Calculated properties

Ag3Sn5P6 (I-43m)
functional: r2SCAN+rVV10
density: 5.72 g/cm³
energy above competing phases: 12 meV/atom
cohesive energy: 3.48 eV/atom